Crystal & Space group & Theory & Formation energy per atom [eV atom⁻¹] \\
\hline
Y6Co4AgAu & I4/mmm & PBEsol & -0.27 \\